{"formula": "K2GePoO6", "sg": "No. 146", "xc": "r²SCAN", "ab-plane effective electron mass [mₑ]": 0.49, "conduction-band effective mass along c [mₑ]": 1.6}
{"formula": "IrNi8Y3", "sg": "No. 166", "xc": "r²SCAN", "magnetic moment at the Ir site [μB]": 0.07}
{"formula": "In4ZnSr", "sg": "No. 63", "xc": "r²SCAN", "size of the Zn NMR quadrupolar coupling CQ [MHz]": 0.472, "highest pure quadrupole resonance frequency of zinc [MHz]": 0.139}
{"formula": "TiNi2Rh", "sg": "P4/mmm", "xc": "r²SCAN", "electronic DOS at the Fermi energy [per eV per atom]": 0.46}
{"formula": "Li2PuF8", "sg": "I4/mmm", "xc": "r²SCAN+U", "electron occupation of the 6d subshell per plutonium atom": 1.2, "normalized first moment of the occupied Pu 6d projected density of states about the VBM [eV]": -3.38, "electron occupation of the 5f subshell per plutonium atom": 4.4, "normalized first moment of the occupied Pu 5f projected density of states about the VBM [eV]": -1.79, "electron occupation of the 2p subshell per fluorine atom": 5.4, "normalized first moment of the occupied F 2p projected density of states about the VBM [eV]": -1.91}
{"formula": "6H-perovskite Ru2YbBa3O9", "xc": "r²SCAN", "logarithmic volume derivative of the magnetic moment": 0.20, "modulus of hydrostatic compression [GPa]": 125}
{"formula": "Zn8Ag", "sg": "No. 12", "xc": "r²SCAN", "imaginary part of the interband dielectric function at 0.5 eV": 80, "imaginary part of the interband dielectric function at 0.75 eV": 30, "imaginary part of the interband dielectric function at 1 eV": 33, "imaginary part of the interband dielectric function at 1.25 eV": 48, "imaginary part of the interband dielectric function at 1.5 eV": 50, "imaginary part of the interband dielectric function at 2 eV": 39}
{"formula": "Zr3TlIn2", "sg": "P4/mmm", "xc": "r²SCAN", "Re(ε) at 633 nm": 2.3, "imaginary part of the relative permittivity at 633 nm": 17}
{"formula": "Sn2PdY", "sg": "No. 129", "case": "119Sn Mössbauer spectrum", "xc": "r²SCAN", "⟨δ⟩ relative to CaSnO3 or SnO2 [mm/s]": 2.10}
{"formula": "Ga2Rh4CrSc", "sg": "No. 123", "xc": "r²SCAN", "average volume per atom [A^3/atom]": 14.2}
{"formula": "NbTe4", "sg": "No. 124", "xc": "r²SCAN+rVV10", "mean Bader charge on niobium atoms [e]": 1.24, "mean Bader charge on tellurium atoms [e]": -0.31}
{"formula": "Ni9S8", "sg": "No. 225", "xc": "r²SCAN", "magnetization M [μB/atom]": 0.28}
{"formula": "Cu2La5Sb", "sg": "No. 140", "xc": "r²SCAN", "plasma frequency ωp [eV]": 2.17, "r.m.s. Fermi speed [×10⁵ m/s]": 2.37, "ρ0 × λ [×10⁻¹⁶ Ω m²]": 26.7, "ħω_p,min [eV]": 2.15, "largest principal plasma frequency [eV]": 2.22, "ρλ product along the best axis [×10⁻¹⁶ Ω m²]": 25.9}
{"formula": "AgNaK2Se2", "sg": "No. 72", "xc": "HSE", "calculated minimum direct energy gap [eV]": 2.18, "calculated energy gap including spin-orbit interaction [eV]": 2.13}
{"formula": "Ir3Rh2Cr3", "sg": "No. 71", "xc": "r²SCAN", "resistivity–mean free path product along the worst axis [×10⁻¹⁶ Ω m²]": 16.1, "transport spin polarization [%]": 18}
{"formula": "Pd12PtAg3", "sg": "P4/mmm", "xc": "r²SCAN", "average Bader volume of Pd [Å³]": 15.3, "average Bader volume of Pt [Å³]": 16.9, "average Bader volume of Ag [Å³]": 14.9}